Calculated properties

RPA@r2SCAN gives AuBiTe2 (R-3m) an E_form of -0.05 eV atom⁻¹.
DFT-HSE06 predicts that WMoRu4Ag2 (Amm2) (remark: doubtful: it includes the strain energy of another functional's geometry) has an E_form of 0.40 eV atom⁻¹.
DFT-PBEsol predicts that Ta3Nb5Pt2 (Amm2) has an E_form of -0.22 eV atom⁻¹.
DFT-HSE06 predicts that BaGe2Sn3 (P6/mmm) (remark: doubtful: it includes the strain energy of another functional's geometry) has an E_form of -0.07 eV atom⁻¹.
r2SCAN+SOC gives InCdBiBr4Cl2 (C2) an E_form of -1.02 eV atom⁻¹.
DFT-r2SCAN gives La2TaNb3Rh4 (C222) an E_form of -0.41 eV atom⁻¹.
DFT-HSE06 predicts that Ga2GeSe (I-42d) has an E_form of -0.35 eV atom⁻¹.
DFT-r2SCAN predicts that CdTl2Cl2 (I4/mmm) has an E_form of -0.72 eV atom⁻¹.
DFT (LDA) predicts that Pt2B (Fm-3m) has an E_form of -0.21 eV atom⁻¹.
DFT-PBEsol predicts that TiSiC2 (R3m) has an E_form of -0.13 eV atom⁻¹.
SCAN gives ordered TaAs1.25P0.75 (P1) (remark: doubtful: it includes the strain energy of another functional's geometry) an E_form of -0.56 eV atom⁻¹.
GAM predicts that AlGaPN (I-4m2) has an E_form of 0.56 eV atom⁻¹.
RPA@r2SCAN gives BaCaAs2 (P-6m2) an E_form of -1.22 eV atom⁻¹.
PET-MAD-S 1.6 (machine-learned potential) predicts that Na2Mg2PAs (P4mm) has an E_form of -0.78 eV atom⁻¹.
DFT-HSE06 gives IrMnTe4 (P2/m) (remark: doubtful: it includes the strain energy of another functional's geometry) an E_form of -0.34 eV atom⁻¹.
DFT-HSE06 predicts that Ge3C (R3m) (remark: doubtful: it includes the strain energy of another functional's geometry) has an E_form of 0.60 eV atom⁻¹.
DFT-HSE06 predicts that SrMgAgSn2 (I-4m2) has an E_form of -0.45 eV atom⁻¹.
r2SCAN+rVV10 gives HfZrZnIn (I4/mmm) an E_form of -0.30 eV atom⁻¹.
TM gives Sr2AuIn3 (Cm) (remark: doubtful: it includes the strain energy of another functional's geometry) an E_form of -0.52 eV atom⁻¹.
DFT-r2SCAN predicts that Ta3NbAsN3 (Cm) has an E_form of -0.85 eV atom⁻¹.
DFT-r2SCAN gives Ag7In (Fm-3m) an E_form of -0.03 eV atom⁻¹.
DFT-HSE06 gives AlGa3P3As (R3m) an E_form of -0.54 eV atom⁻¹.
rVV10 predicts that ZnSnS2 (Pmc2_1) has an E_form of -0.60 eV atom⁻¹.
DFT-HSE06 predicts that LaYCoNiSe6 (R3) has an E_form of -1.08 eV atom⁻¹.